Computed values

| formula | symmetry | case | theory | result |
|---|---|---|---|---|
| La5GeTe4 | I4/m | - | r2SCAN+rVV10 | total magnetic moment per atom 0.00 Bohr magnetons per atom |
| Cu2GaAlSe2S2 | C2 | (001) facet | r²SCAN | γ_surf 0.50 J/m^2 |